ωB97X-D3(BJ) predicts that gaseous Si2H5Cl⁻ (doublet, anion of: chlorodisilane) has a zero-point energy of 1.106 eV, a lowest harmonic wavenumber of 99 cm-1 and a highest harmonic wavenumber of 2146 cm-1.